Simulation summary

HSE06 (partly with r2SCAN force constants) + T-matrix and Boltzmann transport gives a Mn substitutional on Ge (Mn<sub>Ge</sub>) in zinc-blende GeSi in F-43m (ordered structure, neutral charge state, 3 unpaired electrons, defect concentration 1×10²⁰ cm⁻³) (remark: the same calculation in r2SCAN missed its lab check; leaves out scattering by the defect's spin or reorientation; rough, as its electronic state depends on the k-points; the real, disordered material conducts heat much less well) a lattice thermal conductivity at room temperature with defect scattering from the mass difference only of 121 W/(m K) and a κ<sub>lat</sub> at room temperature with the defect modeled as a pure force-constant perturbation of 30.7 W/(m K). BEEF-vdW on rescaled rev-vdW-DF2 geometries gives hydrogen in-diffusion at Ir(111) (10.3 at./nm² of adsorbed H (6 per simulation cell), surface-to-subsurface migration of the weakest-bound atom between its most stable sites, final depth up to 2.15 Å, others as surface spectators) (remark: not checked against measurements; a lower route may have been missed; the saddle leads to a state with another adatom moved) an overall barrier height excluding zero-point energy of 1.40 eV. ωB97M-V//ωB97X-D3(BJ) gives gaseous Ni(OH)(acac) (name: (acetylacetonato)(hydroxo)nickel) a Ni-centred 3d character of the orbital holding the additional electron in the structurally relaxed anion of 78 %, a Ni-centred 4s character of the orbital holding the additional electron in the structurally relaxed anion of 18 % and an rms radius of the anion orbital holding the extra electron after geometry relaxation of 1.1 Å. DFT-r2SCAN gives a Ga atom (bonded to 4 O; 3.40 Å from the defect) at an O vacancy (charge 0; the missing O was bonded to 1 In and 2 Ga; nearest metals In at 1.5 Å, Ga at 1.8 Å, Ga at 2.5 Å, Ga at 3.4 Å and Ga at 3.7 Å) in non-crystalline In-Ga oxide of metal composition In:Ga = 1:5 (remark: such values missed their lab check; a learned potential made the glass) a NQCC C_Q for Ga-71 of 16.8 MHz and an electric-field-gradient (EFG) asymmetry η of 0.19.